Calculated properties

At the PBEsol level, Ta4Co3IrGe4 (Pm) shows a volume of 14 Å³/atom.